Calculated properties

With ωB97M-V//ωB97X-D3(BJ), we obtain for gaseous MeNO2 (name: nitromethane) an IP_vert of 11.45 eV, an adiabatic ionisation potential (AIP) of 11.06 eV and an adiabatic electron affinity of 0.24 eV. Calculations on the reaction GeH4(g) + Cl* → GeH3* + HCl(g) (exchange with a surface group; the two bonds swap partners) at a surface Si atom on Cl-covered Si(110) (1.25 nm² cell) with r²SCAN+rVV10 (remark: not checked against measurements; includes the strain of a crowded layer) yield an activation energy from the adsorbed state of 3.54 eV, an E$_{TS}$ relative to separated reactants of 3.38 eV and a reverse activation barrier measured from the adsorbed final state of 0.48 eV. Calculations on an O$_{C}$ center in 4H-silicon carbide in P6$_3$mc, No. 186 (4H polytype, charge +1, spin 1/2, on the hexagonal site of C, about Cs symmetry, nucleus: Si with 4 C at 1.87 to 1.89 Å, 2.89 Å from the atom with the most spin, mean of 2 alike) with HSE06 (remark: the isotropic part lacks core polarization) yield a Si-29 contact hyperfine constant of -39.4 MHz and an axial spin-dipolar term b of the ²⁹Si A-tensor (A∥ = a$_{iso}$ + 2b) of -2.05 MHz. With HSE06, we obtain for a C$_{Si}$ center in β-silicon nitride in P6$_3$/m, No. 176 (q = -2, C displaced from the lattice site after relaxation) a length of each of the 2 shortest C–N contacts, counting neighbors of C and of its unrelaxed position of 1.50 Å, a longitudinal force constant between C and each of the 2 nearest N atoms neighboring it or its starting site of 10.9 eV/Å², an interatomic distance from C to its 3rd nearest N among the neighbours of C and of its original site of 1.52 Å, a k$_{stretch}$(C–N) for the 3rd closest N to C among those adjacent to it or to its initial site of 8.1 eV/Å², a closest C···Si contact distance among Si atoms adjacent to C or to its site before relaxation of 1.95 Å and a stretching constant k(C–Si) for the nearest Si among atoms neighboring C or its starting site of 9.4 eV/Å². Calculations on the reaction Hf(en)* + 4 Cl* → Hf vacancy + HfCl4(en)(g) (en = ethylenediamine) at a top Hf atom (originally bonded to 4 O and 3 Cl) on chlorinated ($\bar{1}$11)-oriented slab of monoclinic HfO$_2$ with 9.2 × 10¹⁴ chlorine atoms per cm² (1.31 nm² slab cell) with r²SCAN+rVV10 (remark: not checked against measurements; includes the strain of a crowded layer; may include a rearrangement of the surface) yield a desorption energy of the volatile etch product of 1.77 eV. Calculations on an O atom (bonded to 2 In and 1 Ga; 3.89 Å from the defect) at interstitial H (charge -1; as a hydroxyl; nearest metals Zn at 2.3 Å, Zn at 2.4 Å, Ga at 2.5 Å, In at 2.7 Å and In at 3.0 Å) in amorphous In-Ga-Zn-O (In:Ga:Zn = 1:2:1) with r²SCAN (remark: not checked against measurements; a learned potential made the glass; metals trap two of the electrons, and in HSE06 such forms are almost never as stable as charge +1; without the cell's charged background, about 0.2 eV higher per unit of positive charge; with the core hole its sign may differ) yield an initial-state O 1s core-level binding energy shift relative to the O average in the defect-free film of -0.42 eV and an O 1s binding energy shift in the initial-state approximation, relative to the same atom without the defect of -0.03 eV. With ωB97M-V//ωB97X-D3(BJ), we obtain for the gas-phase dissociation InCl2(NHtBu)⁻ → InCl2 + NHtBu⁻ (remark: not checked against measurements) a dissociation energy D_0 of 3.78 eV. Calculations on the CHFCN + H⁻ channel of DEA to gaseous CH$_2$FCN (parent molecule: fluoroacetonitrile) with ωB97M-V//ωB97X-D3(BJ) (remark: not checked against measurements) yield a thermodynamic threshold (T = 0 K) of 3.12 eV.